First-principles data

crystal, space group, theory, onset of direct absorption at 1 per μm [eV], theoretical onset above band gap [eV], onset of direct absorption at 10 per μm [eV], direct absorption at 589 nm [per μm], efficiency of an ideal solar cell 0.5 μm thick by direct absorption [%]
gamma-LiIO3, -, r2SCAN shifted to the HSE06 gap, 5.33, 0.05, 5.52, 0.00, 0.0
K2SnGeCl6, R3, r2SCAN+rVV10 shifted to the HSE06 gap, 3.13, 0.02, 3.64, 0.00, 3.2
PaLiICl4, "C2/m, No. 12", r2SCAN+rVV10 shifted to the HSE06 gap, 3.01, 0.00, 4.87, 0.00, 2.0
MoO3, "P-1, No. 2", r2SCAN shifted to the HSE06 gap, 3.40, 0.49, 3.87, 0.00, 1.9
TiO2, "Pbcn, No. 60", r2SCAN shifted to the HSE06 gap, 3.99, 0.30, 4.26, 0.00, 0.1
CeLi2F6, "P-31m, No. 162", r2SCAN shifted to the HSE06 gap, 5.29, 0.18, 5.52, 0.00, 0.0
WSr3O6, "R-3, No. 148", r2SCAN shifted to the HSE06 gap, 4.95, 0.20, 5.30, 0.00, 0.0
Bi2S3O12, "C2/c, No. 15", r2SCAN shifted to the HSE06 gap, 6.04, 0.03, 6.28, 0.00, 0.0
CsNaSi2O5, Pna21, r2SCAN shifted to the HSE06 gap, 6.62, 0.28, 8.07, 0.00, 0.0
AgCoCl3, C2/c, r2SCAN+U+rVV10 shifted to the HSE06 gap, 3.72, 0.14, 3.91, 0.00, 0.5
Li2SnCl6, P-31m, r2SCAN+rVV10 shifted to the HSE06 gap, 4.39, 0.07, 4.92, 0.00, 0.0
NaScS2O8, "C2/m, No. 12", r2SCAN shifted to the HSE06 gap, 6.40, 0.22, 6.75, 0.00, 0.0